## LiCrTe2 in No. 164, parallel spins
PBEsol results
atomic volume: 22.2 Å³ per atom

## LiHTe in No. 26
MACE-MPA-0 (machine-learned potential) results
atomic volume: 23.1 Å³ per atom

## V5RuGe2 in No. 115, uniaxially strained by -0.8% along [100]
MACE-MPA-0 (machine-learned potential) results
atomic volume: 13.2 Å³ per atom

## BaVO2H in P4/mmm
AM05 results
atomic volume: 12.3 Å³ per atom

## CsRb2TcO4 in No. 82
PBEsol results
atomic volume: 21.9 Å³ per atom

## Fe5Pt4Pd in No. 47, under an applied pressure of 4 GPa
EAM (force field) results
atomic volume: 12.7 Å³ per atom

## TiAlN2 in R-3m
optPBE-vdW results
atomic volume: 9.1 Å³ per atom

## Ba2MgAgAl4 in No. 12, uniaxially strained by +0.8% along [010]
PBEsol results
atomic volume: 27.5 Å³ per atom